First-principles data

Formula, Space group, Theory, Volume [Å3/atom]
Sm₂SbVO₇, Imma, PBE+U, 13.1